{"formula": "orthorhombic barium metasilicate", "case": "element: Si", "xc": "r²SCAN-L", "change of ²⁹Si's mean shielding with volume [ppm per %]": 0.40, "largest span of ²⁹Si's shielding [ppm]": 108}